Computed values

formula & symmetry & case & method & remark & result \\
\hline
amorphous In-Ga-Zn-O (In:Ga:Zn = 3:1:1) & - & O atom (bonded to 2 In and 2 Zn; 2.95 Å from the defect) at an O vacancy (charge +2; the missing O was bonded to 3 In and 1 Zn; nearest metals In at 2.2 Å, In at 2.4 Å, Zn at 2.7 Å, In at 2.7 Å and Zn at 2.9 Å) & r²SCAN & such values missed their lab check; a learned potential made the glass & ¹⁷O quadrupole coupling constant (C_Q) 3.33 MHz; η$_{Q}$ 0.64 \\
hexagonal AlN (layered, basal planes fixed flat) with 12.5% Mg cation-site occupancy and a compensating N-site vacancy fraction of 4.17% & - & zero stress, one Al$_{42}$Mg$_{6}$N$_{46}$ special quasirandom structure (SQS) & HSE06 on r2SCAN+rVV10 geometries & this method missed its lab check & calculated energy band gap (counting any defect levels) 1.10 eV \\
substitutional Ir at the Ni site 3.8 Å below the Si-terminated NiSi$_{2}$(111) surface & - & - & r2SCAN+rVV10 on rescaled rev-vdW-DF2 geometries & the same calculation in rev-vdW-DF2 missed its lab check on pure metals & substitution energy ΔE$_{sub}$ (Ir source: solid Ir, Ni sink: bulk ferromagnetic Ni) -0.70 eV \\
4H-SiC & P63mc & Ti on C's site, 4H polytype, hexagonal (h) C site, charge +1, 1 unpaired electron, Ti relaxed off the site, like an interstitial beside a vacancy & r²SCAN & - & interatomic distance between Ti and the 3rd through 4th nearest of the carbon atoms neighboring it or its unrelaxed position 2.45 Å; longitudinal spring constant between titanium and its 3rd through 4th nearest carbon atoms among the neighbors of its relaxed and initial positions 1.9 eV/Å²; length of the 4th to 5th shortest Ti···Si contacts among Si atoms neighboring Ti or its site before relaxation 2.48 Å; radial force constant for the 4th to 5th shortest Ti–Si contacts (counting Si atoms neighbouring Ti or its unrelaxed site) 6.7 eV/Å²; d(Ti–Si) for the 6th closest Si atom among the neighbours of Ti and of its initial site 3.10 Å; longitudinal spring constant between titanium and its 6th nearest silicon atom among the neighbors of its relaxed and initial positions -1.0 eV/Å² \\
Ir(hfac)(CO)2 adsorbed on Ir(111) precovered with 5.6 NH per nm² & - & 1.61 nm² cell, hfac: hexafluoroacetylacetonate & r2SCAN+rVV10//rev-vdW-DF2 & the same calculation in rev-vdW-DF2 missed its lab check on clean surfaces; the layer rearranges into a lower form than its reference; the layer has a lower arrangement that the search missed; the search may have missed a lower arrangement of the layer & adsorption energy, with more negative values meaning stronger binding -3.29 eV \\
the reaction IrCl(CO)3* + H* → Ir(CO)3* + HCl* on Si-terminated IrSi(011) (axes b < a < c) precovered with 10.2 H per nm² & - & 1.57 nm² cell & optB88-vdW//rev-vdW-DF2 & the same calculation in rev-vdW-DF2 missed its lab check on clean surfaces' barriers; the layer rearranges into a higher form than its reference, and a lower one may exist; only an estimate, as no saddle converged & activation barrier with respect to the separately adsorbed reactants 1.51 eV; TS energy shift, covered minus clean surface, gas-referenced 1.33 eV \\
reaction MoH2(cyclo[CCHCHCHCH])(Cp)* → MoH2(Cp)* + cyclo[CCHCHCHCH]* on Mo(111) & - & - & harmonic transition-state theory on rev-vdW-DF2 & this method missed its lab check on barriers; an adsorbate's ring lies on the surface, and has nearly left its metal & log10 of the forward rate coefficient in s⁻¹ at 200 °C 7.3; log10 of the forward rate coefficient in s⁻¹ at 300 °C 8.3; log10 of the forward rate coefficient in s⁻¹ at 400 °C 9.0 \\
MoF$_{6}$ adsorbed on Si-terminated tetragonal MoSi$_{2}$(112) precovered with 3.2 N(CH$_{3}$)$_{2}$ per nm² & - & supercell area of 1.24 nm² & optB88-vdW//rev-vdW-DF2 & the same calculation in rev-vdW-DF2 missed its lab check on clean surfaces; a ligand has nearly left the adsorbed molecule & adsorption energy relative to that on the clean surface (positive = destabilized) -0.17 eV \\
Si at the Σ13 (431) symmetric tilt grain boundary about [-111] in fcc Cu & - & 0.98 nm² per solute atom & GGA-PBEsol & only its sign in r2SCAN was checked against measurements & change in ideal work of separation per segregant atom, Rice-Wang thermodynamic model, segregant remaining at its as-fractured site (negative if embrittling) -0.05 eV \\
O-for-N substitution at a threefold N bonded to two Al and one Ga, close to the interface between Si$_{3}$N$_{4}$ and the polar faces of Al$_{0.25}$Ga$_{0.75}$N & - & Si$_{3}$N$_{4}$/Al$_{0.25}$Ga$_{0.75}$N interface 2, nitrogen-polar (000-1) orientation of the Al$_{0.25}$Ga$_{0.75}$N, 1.0 Å into the Al$_{0.25}$Ga$_{0.75}$N & HISS & one site in one model; shallow levels aren't counted & thermodynamically stable charge state for all Fermi levels in the Al$_{0.25}$Ga$_{0.75}$N gap 0.00 e \\
wurtzite ZnO & P63mc & Rh on Zn's site, neutral, 3 unpaired electrons, 1e20 defects/cm³ & HSE06 (partly with r2SCAN force constants) + T-matrix and Boltzmann transport & the same calculation in r2SCAN missed its lab check; leaves out scattering by the defect's spin or reorientation; the longest shear waves are probably too slow & average phonon-defect relaxation rate 1/τ at 0.5 THz, mass mismatch only 0.0037 ns⁻¹; average phonon-defect relaxation rate 1/τ at 1 THz, mass mismatch only 0.060 ns⁻¹ \\
Ti2AlC & P63/mmc & interstitial Ge & PBEsol on r2SCAN geometries & not checked against measurements & Ge defect formation energy (reference: elemental bulk Ge) 0.14 eV \\
amorphous oxide of In and Zn in the atomic ratio 5:1 & - & In atom (bonded to 6 O; 3.98 Å from the defect) at an O vacancy (charge +2; the missing O was bonded to 3 In; nearest metals In at 2.3 Å, In at 2.5 Å, In at 3.2 Å, In at 3.6 Å and In at 3.7 Å) & HSE06 on r2SCAN geometries & such values missed their lab check, which had only other elements; a learned potential made the glass; includes a lasting rearrangement of the glass; the sign means little, as η is near 1 & C_Q (e²qQ/h) of ¹¹⁵In 68 MHz \\
insertion channel of the gas-phase GeH$_{2}$ + NbF$_{5}$ reaction leading to Nb(GeH$_{2}$F)F$_{4}$ & - & - & PBE0-D3(BJ)//ωB97X-D3(BJ) & the same calculation in ωB97M-V missed its lab check on activation energies & 298 K enthalpy of the transition structure for elementary step 2 of 2 on the singlet PES relative to infinitely separated reactants -79.9 kJ/mol \\
amorphous In-Ga-Zn-O (In:Ga:Zn = 1:2:1) & - & Zn atom (bonded to 4 O at 1.91 to 2.07 Å), defect-free, melt-quenched sample 8 & HSE06 on r2SCAN geometries & such values missed their lab check; a learned potential made the glass & ⁶⁷Zn NQCC (C_Q) 25.0 MHz \\
amorphous oxide of Ga and Zn in the atomic ratio 5:1 & - & Ga atom (bonded to 4 O; 3.17 Å from the defect) at an O vacancy holding two H (charge +2; as one H on metal and a hydroxyl; the missing O was bonded to 3 Ga; nearest metals Ga at 1.9 Å, Ga at 2.0 Å, Ga at 2.1 Å, Zn at 3.0 Å and Ga at 3.1 Å) & r²SCAN & such values missed their lab check; a learned potential made the glass & ⁷¹Ga quadrupolar coupling constant C_Q -7.9 MHz; η$_{Q}$ 0.78 \\
a free-standing (110) film of 6 cation layers cut from tetragonal (P42/nmc) Hf0.5Zr0.5O2 & - & indexed on a 3.6 × 3.6 × 5.2 Å cell, Hf and Zr in alternate planes, with 1 × (O replaced by 2 Cl) on each face per 26 Å² cell & r2SCAN+rVV10 & not checked against measurements; the film left that phase as it relaxed, and what it became depends on the search; the k-mesh can miss a band edge & ionization energy (IE) on the side with the higher vacuum energy 8.35 eV; ionisation energy on the lower-vacuum-level side 8.24 eV; depth of the conduction band minimum below the higher of the two surface vacuum levels 5.02 eV; electron affinity (E$_{vac}$ − E$_{C}$), lower-E$_{vac}$ surface 4.92 eV \\
monoclinic Al$_{7}$BN$_{8}$ & Cm & Al-site C ($\mathrm{C_{Al}}$), alloy with ordered site occupancy, 4b crystallographic site with 4 adjacent nitrogen atoms, 1.90 Å away on average & DD-RSH-CAM & a charge may not be stable; the carriers may be the host's own; a further charge may be stable; this method missed its lab check & lowest thermodynamically stable charge state -5 e \\
1L h-BN & - & reaction NH3 → NH2* + H* (dissociative adsorption), cell area 1.35 nm² & transition-state theory on HSE06-D3(BJ)//r2SCAN+rVV10 & r2SCAN+rVV10 missed its lab check on barriers & base-10 logarithm of the forward reaction rate (s⁻¹ per vacant site) for the gaseous reactant at 1 Torr and 100 °C -20.3; base-10 logarithm of the forward reaction rate (s⁻¹ per vacant site) for the gaseous reactant at 1 Torr and 200 °C -15.7; base-10 logarithm of the forward reaction rate (s⁻¹ per vacant site) for the gaseous reactant at 1 Torr and 300 °C -12.6; base-10 logarithm of the forward reaction rate (s⁻¹ per vacant site) for the gaseous reactant at 1 Torr and 400 °C -10.4; log10 k for the surface reaction of the adsorbed reactant (k in s⁻¹, 100 °C) -14.4 \\
α-cristobalite SiO$_{2}$(101) with a single-silanol density of 4.9 nm⁻² & - & gain peak (mostly the bend of OH bonded to Si) in the infrared difference spectrum (after less before, reacting groups only, field normal to the surface, 20 cm-1 line width) of the step O-H* + Hf(NEt2)4 → O-Hf(NEt2)3* + HNEt2, 1.6 nm² surface cell & r2SCAN+rVV10 & such values missed their lab check in r2SCAN+rVV10; the product may have lower forms & ω$_{harm}$ 1231 cm^-1 \\
GaP & - & Ga-site Nb ($\mathrm{Nb_{Ga}}$), net magnetization 1 μB (q = +1), 2 μB (q = 0) & HSE & such energies were too low in their lab check & E$_{em}$^vert (e⁻ capture, initial q = +1) 1.61 eV; vertical photoionization energy for electron emission from charge state 0 1.86 eV; photon energy of vertical emission on hole capture at charge 0, if radiative 0.40 eV; Franck-Condon photoionization energy for hole release from charge +1 0.64 eV \\
Co/Si-terminated CoSi$_{2}$(110) with adsorbed CH$_{3}$CH(CH$_{3}$)NH$_{2}$ & - & - & detailed balance with unit sticking on rev-vdW-DF2 & this method missed its lab check on binding energies & log₁₀ of the desorption rate coefficient in s⁻¹ at 200 °C 4.4; log₁₀ of the desorption rate coefficient in s⁻¹ at 300 °C 6.5; log₁₀ of the desorption rate coefficient in s⁻¹ at 400 °C 8.0 \\
cubic O$_{3}$Y$_{2}$ & Ia-3 & O–Zr complex ($\mathrm{O_{i}}$–$\mathrm{Zr_{Y}}$), lowest-energy structure taken separately for each charge & DD-r2SCAN & not checked against measurements & Ω$_{rel}$ for q = -2 with E$_{F}$ at the valence-band maximum 4.3 Å3; relaxation volume at charge -2, Fermi level at the bottom of the conduction band -5.0 Å3 \\
amorphous In-Ga-Zn-O (In:Ga:Zn = 5:1:3) & - & O atom (bonded to 2 In and 2 Zn; 3.86 Å from the defect) at an O vacancy holding one H (charge -1; as H on metal; the missing O was bonded to 4 In; nearest metals In at 1.7 Å, In at 1.8 Å, In at 2.2 Å, In at 2.4 Å and Zn at 3.2 Å) & r²SCAN & not checked against measurements; a learned potential made the glass; it may ionize in a larger cell; metals trap two of the electrons, and in HSE06 such forms are almost never as stable as charge +1; without the cell's charged background, about 0.2 eV higher per unit of positive charge; with the core hole its sign may differ & initial-state ΔBE(O 1s) vs. the O mean in the defect-free film 0.13 eV; initial-state ΔBE(O 1s) vs. the same atom without the defect 0.07 eV \\